Simulation summary

[r2SCAN] CsLiO9W3 (space group P-6m2): density = 7.43 g/cm³, cohesive energy = 6.04 eV/atom, states at Fermi level = 0.252 per eV per atom
[r2SCAN+rVV10] TlAuO (space group I-4m2): density = 11.19 g/cm³, energy above competing phases = 164 meV/atom, cohesive energy = 3.37 eV/atom
[r2SCAN+rVV10] BiLuO3 (space group Pnma): density = 9.27 g/cm³, cohesive energy = 5.71 eV/atom
[PBE] BMgO4Sc (space group Cm): density = 3.27 g/cm³, energy above competing phases = 13 meV/atom, cohesive energy = 6.42 eV/atom [experimental value: BMgO4Sc (warwickite, Pnma): density 3.325 g/cm³ (X-ray diffraction)]
[r2SCAN] NO6Si3 (space group Cmc21): density = 2.10 g/cm³, energy above competing phases = 9 meV/atom, cohesive energy = 6.30 eV/atom
[r2SCAN] ThNi2Si (space group P63/mmc): density = 9.42 g/cm³, energy above competing phases = 35 meV/atom, cohesive energy = 5.66 eV/atom, states at Fermi level = 0.84 per eV per atom
[r2SCAN+rVV10] F7GaTe (space group P1): density = 4.69 g/cm³, cohesive energy = 3.76 eV/atom
[r2SCAN+U+rVV10] Fe2NaO4 (space group P-1): density = 3.96 g/cm³, energy above competing phases = 79 meV/atom
[r2SCAN] AuRbTe (space group Pmma): density = 5.76 g/cm³, energy above competing phases = 12 meV/atom, cohesive energy = 2.92 eV/atom
[r2SCAN] BeSb2 (space group P-3m1): density = 5.35 g/cm³, cohesive energy = 2.87 eV/atom, states at Fermi level = 0.161 per eV per atom
[r2SCAN] FeK3O4 (space group Pnma): density = 2.91 g/cm³, energy above competing phases = -24 meV/atom, cohesive energy = 3.93 eV/atom
[r2SCAN] Cl6Eu2Na (space group P-3): density = 4.21 g/cm³, cohesive energy = 3.99 eV/atom, states at Fermi level = 1.22 per eV per atom
[PBE] ZrCr2H2 (space group I-4): density = 6.36 g/cm³, energy above competing phases = 233 meV/atom, cohesive energy = 3.91 eV/atom, states at Fermi level = 0.64 per eV per atom
[PBE] Cl7Fe2Rb (space group P21): density = 2.00 g/cm³, energy above competing phases = -13 meV/atom, cohesive energy = 3.16 eV/atom
[r2SCAN] GeHfV (space group I4/mmm): density = 10.17 g/cm³
[r2SCAN] MnO6Pa2 (space group C2/c): density = 8.97 g/cm³, energy above competing phases = -42 meV/atom, cohesive energy = 7.13 eV/atom